First-principles data

## ordered AlP0.8As0.2 (space group I-4, #82), under biaxial strain of -3% in the (001) plane
GGA-PBEsol results
electron effective mass m*: 0.32 m₀

## BaSr2MgSn2O8 (space group P-3m1, #164)
GGA-PBE results
electron effective mass m*: 0.36 m₀

## ZnAl2SiO6 (space group P-3m1, #164), pressure: 4.5 GPa
DFT-LDA results
electron effective mass m*: 0.45 m₀

## WMoSe2Te2 (space group P-6m2, #187)
DFT-LDA results
electron effective mass m*: 0.70 m₀

## PbZnSSe (space group P3m1)
mBJ results
electron effective mass m*: 0.55 m₀

## Mg4S2SeTe (space group Imma, #74), Imma chemical order, 62% hetero-pairs
GGA-PBEsol results
electron effective mass m*: 0.27 m₀

## ScPb2SbO6 (space group Imm2)
GGA-PBE results
electron effective mass m*: 0.38 m₀

## YInGa2O6 (space group Cm, #8)
GGA-PBEsol results
electron effective mass m*: 0.25 m₀

## Cu2Ga2S3Se (space group Pc, #7)
GGA-PBEsol results
electron effective mass m*: 0.11 m₀

## Cu2InGaS4 (space group I-4), -1% biaxial strain in the (001) plane
GGA-PBE results
electron effective mass m*: 0.07 m₀

## BaSrPbSnO6 (space group I-4, #82)
GGA-PBE results
electron effective mass m*: 0.29 m₀

## ZnPb3O4 (space group P4mm), +0.5% uniaxial strain along [100]
PBE+D3(BJ) results
electron effective mass m*: 0.45 m₀

## rock-salt KBr
PBE+D3(BJ)+SOC results
electron effective mass m*: 0.39 m₀
measured: electron mass 0.71 m_e (rock salt, polaron mass)

## Al3As2PO12 (space group C2), -0.8% uniaxial strain along [001]
GGA-PBE results
electron effective mass m*: 0.65 m₀

## ilmenite ZnSnO3, under biaxial strain of +1% in the (0001) plane
DFT-LDA results
electron effective mass m*: 0.17 m₀

## HfGeSi2O8 (space group Pmmm, #47)
SCAN results
electron effective mass m*: 0.49 m₀

## Sr2TiSnO6 (space group P4/mmm), at 4 GPa
GGA-PBEsol results
remark: doubtful
electron effective mass m*: 0.62 m₀

## Pb2SbBr (space group P3m1, #156), under biaxial strain of -0.75% in the (0001) plane
r²SCAN results
electron effective mass m*: 0.41 m₀

## Y6ScGaN8 (space group C2/m, #12)
RPBE results
electron effective mass m*: 0.21 m₀

## wurtzite ZnSe (space group P63mc), at 2 GPa
GGA-PBEsol results
electron effective mass m*: 0.10 m₀
measured: ZnSe (phase not stated) at ambient pressure: electron mass 0.17 m_e (300 K, zincblende and wurtzite not distinguished)

## BaCd2P2 (space group P-3m1, #164), under biaxial strain of +1.6% in the (0001) plane
GLLB-SC results
remark: doubtful
electron effective mass m*: 0.16 m₀

## cubic NaTaO3, pressure: 8 GPa
LDA+SOC results
electron effective mass m*: 0.37 m₀

## o-SiP2 (space group Pbam, #55), +4.5% [010]/[001] shear strain
PBE+D3(BJ) results
electron effective mass m*: 0.30 m₀

## ordered ZnS0.5Te0.5 (space group P-4m2, #115), under biaxial strain of -2.25% in the (110) plane
GGA-PBE results
electron effective mass m*: 0.12 m₀

## LiInHf2O6 (space group R3, #146)
GGA-PBEsol results
electron effective mass m*: 0.50 m₀

## ZnTa2O6 (space group P4_2/mnm, #136)
PBE+U results
electron effective mass m*: 0.94 m₀

## HfZrGe2O8 (space group C222, #21)
GGA-PBEsol results
electron effective mass m*: 0.56 m₀

## ordered Sc0.5In0.5N (space group R-3m, #166)
GGA-PBEsol results
electron effective mass m*: 0.69 m₀

## ScGaO3 (space group C2/m, #12), cell parameters taken from InGaO3
GGA-PBEsol results
electron effective mass m*: 0.42 m₀

## Zn2ZrTiO6 (space group C2/m), +1% biaxial strain in the (001) plane
GGA-PBEsol results
electron effective mass m*: 1.14 m₀

## HfZrO4 (space group P4/mmm), at 2 GPa
GGA-PBE results
remark: doubtful
electron effective mass m*: 0.86 m₀

## CdZnNb2S7 (space group C2, #5)
GGA-PBE results
remark: doubtful
electron effective mass m*: 1.25 m₀